{"compound": "bare (111)-oriented iridium surface", "system": "ordered monolayer of the carboxylic acid C12H25NO2 (R-COOH → RCOO* + ½ H2, R = 11-aminoundecyl), coverage 4.49 molecules nm⁻², 2 per surface cell", "method": "BEEF-vdW on rev-vdW-DF2 geometries", "remark": "not checked against measurements; a thicker slab probably binds a little more strongly", "reaction energy per molecule (from the uncoated surface and the gas, negative if favourable) [eV]": -1.20}
{"compound": "the reaction H2O* → OH* + H* on Ru(0001) precovered with 1.3 dmbd per nm²", "system": "1.59 nm² cell, dmbd: 2,3-dimethylbutadiene", "method": "optB88-vdW//rev-vdW-DF2", "remark": "the same calculation in rev-vdW-DF2 missed its lab check on clean surfaces' barriers", "activation barrier from the adsorbed reactant [eV]": 0.78, "reverse activation barrier from the separately adsorbed products [eV]": 1.15}
{"compound": "bare β-Si3N4 (0001) surface", "system": "surface Si atom (bonded to 3 N, and to N of the adsorbate; 0.2 Å below the adsorbate-free surface's top heavy atom; Si-N 1.72 to 1.77 Å, Si-adsorbate N 1.84 Å) beside intact adsorbed Sn(NMe2)4, adsorption density 0.67 nm⁻²", "method": "r2SCAN ΔSCF on r2SCAN+rVV10 geometries", "remark": "its lab check passed, but had no case like this; the surface is metastable, as it has a lower form", "core-level Si 2p3/2 binding energy (from the vacuum level of the adsorbate-free surface, calibrated to one measured line) [eV]": 107.54, "core-level Si 2p3/2 binding-energy shift (relative to the substrate's own line) [eV]": 0.74, "initial-state part of the Si 2p3/2 shift (relative to the substrate's own line) [eV]": 0.82, "final-state (screening) part of the Si 2p3/2 shift (relative to the substrate's own line) [eV]": -0.08}
{"compound": "clean (001)-oriented monoclinic HfO2 surface", "system": "Al atom (in AlCl2; bonded to 2 Cl, and to 2 O of the surface) of reacted AlCl3 (split into AlCl2 (on Hf and O) and Cl (on Hf)), adsorption density 0.95 nm⁻²", "method": "r2SCAN on r2SCAN+rVV10 geometries", "remark": "the surface is metastable, as it has a lower form; other products may be lower", "Bader charge of Al (ground state) [e]": 2.44, "Bader charge of Al (with the core hole, counting its charge) [e]": 2.78, "adsorbate's gain of Bader electrons with the core hole (which overstates the charge transfer)": 0.31}
{"compound": "perovskite BaTiO3 with 1 Ga and 1 Ta both substituting for Ti per 8 formula units", "system": "stress-free monoclinic Cm phase, most stable ordering found, pseudocubic frame with a ≤ b ≤ c", "method": "DFT-LDA", "remark": "the same calculation in r2SCAN+rVV10 missed its lab check; the cell is polar, so this may be a frozen ferroelectric's response", "soft-mode frequency along a [cm-1]": 117, "soft-mode frequency along b [cm-1]": 117, "soft-mode frequency along c [cm-1]": 191, "soft-mode share of the ionic permittivity along a": 0.21, "soft-mode share of the ionic permittivity along b": 0.21, "soft-mode share of the ionic permittivity along c": 0.27}
{"compound": "aluminum nitride", "system": "Ta_Al defect, charge -1, spin 3/2, about Cs symmetry, nucleus: Al with 4 N at 1.85 to 1.91 Å, 5.25 Å from the atom with the most spin", "method": "DD-PBE0 on HSE06 geometries", "remark": "sensitive to the k-mesh; the sign means little, as η is near 1", "quadrupole coupling eQVzz/h of ²⁷Al [MHz]": 2.76}
{"compound": "amorphous In-Ga-Zn oxide (In:Ga:Zn = 2:1:3)", "system": "O atom (bonded to 2 In and 2 Ga; 3.49 Å from the defect) at an O vacancy holding one H (charge -1; as H on metal; the missing O was bonded to 2 In, 1 Ga and 1 Zn; nearest metals In at 1.8 Å, In at 2.2 Å, Ga at 2.4 Å, Zn at 2.8 Å and Zn at 3.4 Å)", "method": "HSE06 on r2SCAN geometries", "remark": "such values missed their lab check; a learned potential made the glass; it may ionize in a larger cell; metals trap two of the electrons, and in HSE06 such forms are almost never as stable as charge +1; includes a lasting rearrangement of the glass", "quadrupole coupling C_Q of ¹⁷O [MHz]": -1.57}
{"compound": "CH3CH2O on Mo(110) at an initial Cp coverage of 2.3 nm⁻²", "system": "A = 1.75 nm²", "method": "r2SCAN+rVV10//rev-vdW-DF2", "remark": "the same calculation in rev-vdW-DF2 missed its lab check on clean surfaces", "formation energy (against CH4(g), H2O(g) and H2(g)) [eV]": 0.07}
{"compound": "tungsten", "space_group": "Im-3m", "system": "zinc atoms randomly occupying tungsten lattice sites, defect-to-lattice-site ratio 3.0:100", "method": "GGA-PBEsol", "density of states at the Fermi level [states/(eV atom)]": 0.44}
{"compound": "the reaction Al(iPr-amd)* → Al* + iPr-amd* on Al/Cu-terminated θ-CuAl2(101)", "system": "iPr-amd: N,N'-diisopropylacetamidinate", "method": "rev-vdW-DF2", "remark": "the saddle has no imaginary mode on a rigid slab; the surface itself rearranges", "Al-N distance in the transition state (breaking bond) [Å]": 2.78, "net Bader charge on the adsorbate in the transition state [e]": -0.59, "zero-point correction to the forward barrier [eV]": -0.02}
{"compound": "amorphous multicomponent oxide with In, Ga and Zn cations in a mole ratio of 10:1:1", "system": "O atom (neighbours In at 2.05 Å (which has 5 O), In at 2.07 Å (6 O), In at 2.12 Å (5 O)), pristine, quenched model 5, 1 eV broadening, energies calibrated against the measured ZnO peak", "method": "r2SCAN with a full core hole", "remark": "such values missed their lab check; a learned potential made the glass", "onset of the O K-edge absorption (where the cross-section reaches 0.25 Mb) [eV]": 531.66, "centroid of the O K-edge absorption (over 528 to 548 eV) [eV]": 538.25, "peak energy of the O K-edge absorption (1st of 2 peaks) [eV]": 533.5, "peak energy of the O K-edge absorption (2nd of 2 peaks) [eV]": 539.8}
{"compound": "aqueous half-reaction [GeCl2(OH)2(H2O)] + 2 e⁻ ⇌ [GeCl2(OH)2]²⁻ + H2O", "method": "DLPNO-CCSD(T)/CBS//B3LYP-D4 plus ωB97M-V/SMD solvation with no outer waters and a literature proton hydration energy", "remark": "the same calculation in ωB97M-V/SMD missed its lab check; the method's mean absolute error on like measurements is 0.29 V", "standard reduction potential vs SHE [V]": -0.39}
{"compound": "rhodium aluminide", "space_group": "Pm-3m", "system": "copper diffusion by exchange with a vacancy, substitutional on the Rh site, paired with V_Rh", "method": "r²SCAN", "remark": "not checked against measurements; an upper bound; activation energies built on it missed their lab check", "migration barrier (in all three dimensions) [eV]": 3.54, "top of the highest hop in which the guest moves (above the lowest guest-vacancy pair) [eV]": 2.47}
{"compound": "bare β-Ga2O3 (010) surface", "system": "N atom (bonded to 2 H and C, and to Ga of the surface; donating an H bond to O) of intact adsorbed aniline, adsorption density 0.73 nm⁻²", "method": "HSE06 ΔSCF on r2SCAN+rVV10 geometries", "remark": "its lab check passed, but had no case like this; the surface is metastable, as it has a lower form", "core-level N 1s binding energy (from the vacuum level of the adsorbate-free surface, calibrated to one measured line) [eV]": 406.24}
{"compound": "bare (0001)-oriented cobalt surface", "system": "C atom (bonded to 2 N, and to Co of the surface) of intact adsorbed 1,3-dimethylimidazol-2-ylidene, adsorption density 1.19 nm⁻²", "method": "PBEsol ΔSCF on r2SCAN+rVV10 geometries", "remark": "not checked against measurements", "core-level C 1s binding-energy shift (relative to C bonded to 2 N in gaseous IMe, after adding the adsorbate-free surface's work function) [eV]": 0.63}
{"compound": "HCl on δ-Ni2Si(100) in the b < a < c setting, Ni-terminated, precovered with H (11.5 nm⁻²)", "system": "A = 1.05 nm²", "method": "rev-vdW-DF2", "remark": "an adsorbed state may be short-lived", "net Bader charge on the adsorbate [e]": 0.06, "work function change on adsorption [eV]": -0.69, "highest harmonic wavenumber of the adsorbate [cm-1]": 2762}